Simulation summary

## P312 SrGeTeO6(11-22) on I-42d AgAlTe2(101)
r2SCAN+rVV10 results
work of separation (WoS): 1.04 J m⁻²
minimum interfacial distance: 1.73 Å
interfacial dipole shift: -0.107 eV